With PBEsol, we obtain for scheelite thorium germanate(001) (film thickness 11.5 Å) a surface energy of 1.0 J/m2.